First-principles data

rhombohedral Pd<sub>7</sub>BaClF<sub>15</sub> (space group R3, No. 146)
functional: r2SCAN0
heat of formation: -1.90 eV atom⁻¹

Ca2Hg5Cd5O10(OH)2Cl2 (space group P21/m)
functional: HSE06+D3
heat of formation: -1.17 eV atom⁻¹

orthorhombic GaNi<sub>5</sub>Co<sub>4</sub> (space group Cmmm, No. 65)
functional: DFT-r2SCAN
heat of formation: -0.10 eV atom⁻¹

orthorhombic Bi<sub>18</sub>Ti<sub>12</sub>La<sub>4</sub>K (space group Cmmm, No. 65)
functional: r2SCAN+rVV10
heat of formation: -0.55 eV atom⁻¹

orthorhombic Sn<sub>3</sub>Ni<sub>2</sub>La<sub>2</sub>Sb (space group Pmma, No. 51)
functional: DFT-r2SCAN
heat of formation: -0.72 eV atom⁻¹

hexagonal Nb<sub>6</sub>InTe<sub>3</sub>Se<sub>5</sub> (space group P-6, No. 174)
functional: DFT-r2SCAN
heat of formation: -0.78 eV atom⁻¹

rhombohedral LiCs<sub>2</sub>Ge<sub>3</sub>As (space group R3m, No. 160)
functional: DFT-HSE06
heat of formation: -0.33 eV atom⁻¹

tetragonal CuWTa<sub>2</sub> (space group P4/nmm, No. 129)
functional: DFT-r2SCAN
heat of formation: -0.04 eV atom⁻¹

monoclinic TiCu<sub>2</sub>O<sub>3</sub> (space group C2/m, No. 12)
functional: r2SCAN+U
heat of formation: -1.85 eV atom⁻¹

LaCuSi (space group P63/mmc)
functional: DFT-r2SCAN
heat of formation: -0.67 eV atom⁻¹

Tl2Cd7Te10 (space group C2)
functional: r2SCAN+rVV10
heat of formation: -0.40 eV atom⁻¹

rhombohedral Zr<sub>5</sub>Hf<sub>2</sub>N<sub>8</sub> (space group R-3m, No. 166)
functional: DFT-r2SCAN
heat of formation: -1.83 eV atom⁻¹

rhombohedral lithium indium oxide (LiInO<sub>2</sub>) (space group R-3m, No. 166)
functional: DFT-r2SCAN
heat of formation: -1.93 eV atom⁻¹

trigonal MnGeTeO<sub>6</sub> (space group P312, No. 149)
functional: r2SCAN+U
heat of formation: -1.67 eV atom⁻¹

anhydrous sodium sulfate-V
functional: r2SCAN+rVV10
heat of formation: -2.02 eV atom⁻¹
measured: formation enthalpy = -1387.1 kJ/mol (298.15 K)

orthorhombic In<sub>2</sub>MnO<sub>4</sub> (space group Imma, No. 74)
functional: r2SCAN+U
heat of formation: -1.91 eV atom⁻¹

hexagonal Zr<sub>5</sub>As<sub>3</sub>O (space group P6<sub>3</sub>/mcm, No. 193)
functional: DFT-r2SCAN
heat of formation: -1.53 eV atom⁻¹

cubic ReAlO<sub>5</sub> (space group P-43m, No. 215)
functional: DFT-PBEsol
heat of formation: -1.97 eV atom⁻¹

trigonal AcO (space group P-3m1, No. 164)
functional: r2SCAN+rVV10
heat of formation: -2.98 eV atom⁻¹

cubic Ga<sub>2</sub>NbTa<sub>3</sub>C (space group Fd-3m, No. 227)
functional: DFT-r2SCAN
heat of formation: -0.47 eV atom⁻¹

orthorhombic ordered AlGe<sub>0.75</sub>Si<sub>0.25</sub>SbO<sub>6</sub> (space group Pmm2, No. 25)
functional: r2SCAN+rVV10
heat of formation: -2.31 eV atom⁻¹

rhombohedral W<sub>3</sub>NaC<sub>2</sub>N<sub>2</sub> (space group R3m, No. 160)
functional: DFT-r2SCAN
heat of formation: -0.35 eV atom⁻¹

BaNbBi (space group I4/mmm)
functional: r2SCAN+rVV10
heat of formation: -0.30 eV atom⁻¹

trigonal Co<sub>20</sub>KAs<sub>6</sub> (space group P-3m1, No. 164)
functional: DFT-r2SCAN
heat of formation: -0.04 eV atom⁻¹

Sr2GaV2O9 (space group P21/m)
functional: r2SCAN+U
heat of formation: -2.62 eV atom⁻¹

La3Y5O12 (space group Pm)
functional: DFT-HSE06
heat of formation: -3.59 eV atom⁻¹

purple plague (AuAl<sub>2</sub>) (space group Fm-3m, No. 225)
functional: DFT-r2SCAN
heat of formation: -0.48 eV atom⁻¹
measured: formation enthalpy = -30.2 kcal/mol (298 K)

LiY7Cu16O32 (space group P2)
functional: B3LYP
heat of formation: -1.71 eV atom⁻¹

β-copper gallium oxide
functional: DFT-r2SCAN
heat of formation: -1.34 eV atom⁻¹

monoclinic Pd<sub>4</sub>LaBa<sub>2</sub>K (space group P2<sub>1</sub>/m, No. 11)
functional: DFT-r2SCAN
heat of formation: -0.50 eV atom⁻¹

tetragonal Cs<sub>5</sub>HI<sub>4</sub> (space group P4/m, No. 83)
functional: r2SCAN+rVV10
heat of formation: -1.46 eV atom⁻¹

tetragonal Zn<sub>3</sub>Ag<sub>3</sub>Sc<sub>4</sub> (space group P4/mmm, No. 123)
functional: DFT-r2SCAN
heat of formation: -0.31 eV atom⁻¹